compound; space group; functional; frequency of the highest optical mode at Γ in the computed cell [cm^-1]; largest atomic spin magnetic moment [Bohr magnetons]; energy of mixing ΔE_mix (reference states: RbCrS2 and RbCrTe2, both in space group R3m) [meV atom⁻¹]
Rb3Cr3TeS5; Cm; r²SCAN; 322.4; 3.018; 39.07